{"compound": "ErCaTlBr6", "space_group": "P-31c", "method": "r2SCAN+rVV10 shifted to the HSE06 gap", "remark": "4f levels left out", "photon energy hν at the 1 per micron onset of direct absorption [eV]": 4.92, "computed absorption onset energy minus bandgap [eV]": 0.27, "photon energy hν at the 10 per micron onset of direct absorption [eV]": 5.13, "α at 589 nm (direct transitions only) [per μm]": 0.00, "theoretical maximum power conversion efficiency of a 0.5 μm thick solar cell from direct absorption [%]": 0.0}
{"compound": "Ba4Mn3PuO12", "space_group": "C2/m", "method": "r2SCAN+U shifted to the HSE06 gap", "photon energy hν at the 1 per micron onset of direct absorption [eV]": 2.89, "computed absorption onset energy minus bandgap [eV]": 0.12, "photon energy hν at the 10 per micron onset of direct absorption [eV]": 3.02, "α at 589 nm (direct transitions only) [per μm]": 0.00, "theoretical maximum power conversion efficiency of a 0.5 μm thick solar cell from direct absorption [%]": 6.1}
{"compound": "RaTe2O6", "space_group": "Cmcm", "method": "r2SCAN shifted to the HSE06 gap", "photon energy hν at the 1 per micron onset of direct absorption [eV]": 4.16, "computed absorption onset energy minus bandgap [eV]": 0.85, "photon energy hν at the 10 per micron onset of direct absorption [eV]": 4.21, "α at 589 nm (direct transitions only) [per μm]": 0.00, "theoretical maximum power conversion efficiency of a 0.5 μm thick solar cell from direct absorption [%]": 0.0}
{"compound": "Ni2HfSnO6", "space_group": "R3", "method": "r2SCAN+U shifted to the HSE06 gap", "photon energy hν at the 1 per micron onset of direct absorption [eV]": 4.97, "computed absorption onset energy minus bandgap [eV]": 0.43, "photon energy hν at the 10 per micron onset of direct absorption [eV]": 5.19, "α at 589 nm (direct transitions only) [per μm]": 0.00, "theoretical maximum power conversion efficiency of a 0.5 μm thick solar cell from direct absorption [%]": 0.0}